First-principles data

La$_3$AsTe$_6$ [#36] was studied in r2SCAN + SOC, where its r2SCAN E$_g$ w/ SOC equals 0.74 eV.
Ni$_{15}$Cu$_4$Ga [#123] was studied in DFT-r2SCAN, where its net magnetic moment μ equals 0.40 μB/atom.
Within r2SCAN+rVV10, Y$_4$As$_3$ [#166] is found to have an orbital-resolved DOS at E$_F$ for Y 4d (eV⁻¹ per Y atom) of 0.58, an orbital-resolved DOS at E$_F$ for As 4s (eV⁻¹ per As atom) of 0.002 and an orbital-resolved DOS at E$_F$ for As 4p (eV⁻¹ per As atom) of 0.044.
ScNi$_3$Al$_2$ [#191] was studied in DFT-r2SCAN, where its rigidity modulus equals 92.3 GPa, its E-modulus equals 228 GPa, its Poisson's ratio equals 0.24, its D$_{calc}$ equals 5.51 g/cm3, its bulk modulus B equals 144 GPa and its elastic anisotropy index Aᵁ equals 0.04.